First-principles data

At the optB88-vdW level, CdZnSeTe(112̄0) in R3m (d_slab = 4.3 Å) shows an E_vac − E_VBM of 5.7 eV.

According to HSE06@PBE, PbCl2-type barium chloride(001) (d_slab = 18.7 Å) has an E_vac − E_VBM of 7.5 eV.